Calculated properties

4H-SiC (P63mc), Al on Si's site next to a vacancy of C | hybrid DFT (HSE06) (remark: shallow levels aren't counted) | highest stable charge 1 e | lowest stable charge -2 e